Calculated properties

Q: What does r2SCAN+D4 give for AsTeCl (Amm2)?
A: The formation enthalpy is -0.26 eV atom⁻¹.

Q: What does r²SCAN give for cubic PrMnNi₄ (F4̄3m, #216)?
A: The formation enthalpy is -0.20 eV atom⁻¹.

Task: estimate the r²SCAN result for orthorhombic thallium tetrafluoroaluminate (Cmcm, #63).
Answer: formation enthalpy -3.24 eV atom⁻¹

Task: estimate the r²SCAN result for orthorhombic sodium hydroselenide (Ama2, #40).
Answer: atomic volume 25.2 A^3/atom

Task: estimate the r²SCAN result for orthorhombic BiCd₂O₂(AsO₄) (Cmc2₁, #36).
Answer: volumetric mass density 7.09 g/cm³, energy relative to the most stable decomposition products -26 meV per atom and cohesive energy per atom 3.84 eV atom⁻¹

Task: estimate the r²SCAN result for hexagonal RbCu₄SeS₃ (P6̄m2, #187).
Answer: computed band gap 0.00 eV

Task: estimate the r2SCAN+U result for rhombohedral LaCr₃O₆ (R3̄, #148).
Answer: highest magnetic moment on any atom 2.44 μ_B, J_s 0.00 T and magnetic energy difference ΔE = E_other − E_FM (lowest-energy other order) -40.3 meV per magnetic atom

Task: estimate the r²SCAN result for In3(PO4)2 (I-43d).
Answer: magnetization M 0.00 μ_B/atom